r²SCAN run on fluorite-type PtSn₂ (space group No. 225), under biaxial strain of +1.2% in the (110) plane finished: density of electronic states g(E) within roughly 0.2 eV on either side of the Fermi level = 0.322 states/eV per atom, average band velocity magnitude at E_F = 9.169 10⁵ m/s, energy difference ΔE with respect to the unstrained lattice = 2.680 meV per atom, mean in-plane normal stress in the tension-positive convention = 1.602 GPa
DD-r²SCANH run on C (space group Fd-3m) finished: calculated bandgap = 5.5 eV; vs expt.: band gap = 5.5 eV (diamond, bulk)
r²SCAN+rVV10 run on monoclinic CoSi₂N₂S₂ (space group No. 12), at 2 GPa finished: ρ = 3.380 g cm⁻³, mean NN distance = 1.924 angstrom, mean radius of the first coordination shell around the silicon site = 1.753 angstrom
r²SCAN run on monoclinic HfMnFe₆Al₄ (space group No. 12) (remark: doubtful: it relaxed to a cell whose proportions differ from the given one's by over 8%) finished: atomic volume = 13 Å³/atom
HSE run on monoclinic In₂Al₃GaAs₄P₂ (space group No. 8), at 4 GPa finished: lowest Γ-point phonon frequency excluding acoustic modes (imaginary reported as negative) = 36.56 1/cm
GGA-PBEsol run on tetragonal Ba₂HfS₂Te₂ (space group No. 139) (remark: without LO-TO splitting) finished: ω_max(Γ) = 331 1/cm
HISS run on hexagonal CrIr₅ (space group No. 189) finished: atomic volume = 13 Å³/atom
HISS run on tetragonal MgY₂ScO (space group No. 123) (remark: doubtful: it relaxed to a cell whose proportions differ from the given one's by over 8%; without LO-TO splitting) finished: ω_max(Γ) = 486 1/cm
MS0 run on orthorhombic Ta₄Pd₅Pt (space group No. 65) finished: atomic volume = 16 Å³/atom
GGA-PBEsol run on tetragonal TiW₂Ir (space group No. 131) finished: lowest Γ-point phonon frequency excluding acoustic modes (imaginary reported as negative) = 88.50 1/cm
r²SCAN+D3(BJ) run on rhombohedral MgAcGeBr (space group No. 166) finished: length of lattice vector a = 4.553 angstrom, cell parameter along the c axis = 40.99 angstrom, ρ = 5.469 g cm⁻³, mean NN distance = 2.963 angstrom, shortest Mg nearest-neighbour distance = 2.756 angstrom, d_max from Mg to its first coordination shell = 2.786 angstrom
PET-OMat-S (machine-learned potential) run on Nb2RuAg (space group P4/mmm) finished: polycrystalline shear modulus in the Voigt-Reuss-Hill approximation = 66.48 GPa, Young's modulus (Voigt–Reuss–Hill average) = 178.2 GPa, elastic stiffness constant C11 = 216.0 GPa, elastic stiffness constant C12 = 176.8 GPa, elastic stiffness constant C13 = 153.3 GPa, elastic stiffness constant C33 = 281.5 GPa